Simulation summary

crystal & symmetry & system & functional & mean transverse strain [%] \\
\hline
hexagonal MoSe$_4$Ti & P-6m2 & uniaxial [0001] strain of +0.75% & PBE+D3(BJ) & -0.053 \\
D022 tantalum trialuminide & I4/mmm & uniaxial [110] strain of +1% & DFT (PBEsol) & -0.137 \\
vanadium aluminum carbide MAX phase & P6$_3$/mmc & uniaxial [0001] strain of +2% & DFT (r2SCAN) & -0.454 \\
FePtNi6 & P4/mmm & -0.75% uniaxial strain along [001] & DFT (PBE) & 0.281 \\
trigonal In$_6$NP$_3$Sb$_2$ & P3m1 & uniaxial [1-100] strain of -1.6% & DFT (r2SCAN) & 0.510 \\
rhombohedral AlIn$_2$O$_6$Sc & R3 & uniaxial [0001] strain of +2% & DFT (PBEsol) & -0.449 \\
Ba2HfZrO6 & P4/mmm & +1.5% uniaxial strain along [001] & DFT (PBEsol) & -0.294 \\
trigonal CrN$_3$Ti$_2$ & P-3m1 & uniaxial [0001] strain of +1.5% & DFT (PBE) & -0.344 \\
Ag3Cu3N2 & P-4m2 & -0.75% uniaxial strain along [110] & DFT (PBE) & 0.315 \\
KCoF3 & P4/mmm & -0.8% uniaxial strain along [110] & DFT (PBEsol) & 0.265 \\
rhombohedral boron subphosphide & R-3m & uniaxial [0001] strain of -0.5% & DFT (PBE) & 0.065 \\
rhombohedral scandium oxide & R3m & uniaxial [11-20] strain of +2.4% & DFT (PBEsol) & -0.957 \\
trigonal BaCaMgO$_8$Si$_2$Sr & P3m1 & uniaxial [0001] strain of +3% & DFT (PBE) & -0.562 \\
trigonal Na$_6$OS$_5$ & P3 & uniaxial [1-100] strain of +1% & DFT (PBEsol) & -0.276 \\
anti-K2NiF4-type Ba$_4$OSb$_2$ & - & uniaxial [110] strain of -3% & DFT (r2SCAN) & 0.781 \\
trigonal Au$_6$Cs$_4$S$_5$ & P31m & uniaxial [11-20] strain of -1% & DFT (PBEsol) & 0.423 \\
trigonal AgF$_6$GeRb & P3m1 & uniaxial [0001] strain of +1.6% & DFT (PBE) & -0.243 \\
rhombohedral Cl$_4$Cs$_6$O & R-3c & uniaxial [0001] strain of -1% & DFT (PBEsol) & 0.272 \\
RbKHgO2 & I4mm & -2.4% uniaxial strain along [001] & DFT (PBE) & 0.968 \\
trigonal NbS$_3$SeW & P3m1 & uniaxial [11-20] strain of +2% & PBE+D3(BJ) & -0.376 \\
rhombohedral ordered AlP$_{0.5}$As$_{0.5}$ & R3m & uniaxial [1-100] strain of -1% & DFT (PBEsol) & 0.264 \\
rhombohedral scandium aluminate & R3c & uniaxial [11-20] strain of +2.4% & DFT (PBE) & -0.699 \\
AuCuSn2 & P-3m1 & -1.2% uniaxial strain along [0001] & DFT (PBEsol) & 0.353 \\
rhombohedral CHf$_5$N$_4$ & R-3m & uniaxial [1-100] strain of -1.5% & DFT (PBE) & 0.402 \\
ZrPt2Se6 & P-3m1 & -1% uniaxial strain along [1-100] & PBE+D3(BJ) & 0.322 \\
tetragonal Co$_5$Fe$_2$Ni & P4/mmm & uniaxial [001] strain of -2% & DFT (PBEsol) & 0.745 \\
rhombohedral Ag$_2$CoCu & R3m & uniaxial [0001] strain of -1% & DFT (PBE) & 0.247 \\
tetragonal BInSb$_2$ & P-4m2 & uniaxial [001] strain of -1.5% & DFT (r2SCAN) & 0.484 \\
trigonal C$_5$Si$_3$Ti$_2$ & P3m1 & uniaxial [1-100] strain of +0.8% & DFT (PBE) & -0.176 \\
tetragonal Ba$_2$NbO$_6$Sc & P4/mmm & uniaxial [110] strain of +3% & DFT (r2SCAN) & -0.689 \\
CsLaNb2O7 & P4/mmm & +2.25% uniaxial strain along [001] & DFT (PBEsol) & -0.398 \\
trigonal Co$_2$CuNi$_2$Pd & P3m1 & uniaxial [0001] strain of -1% & DFT (PBE) & 0.243 \\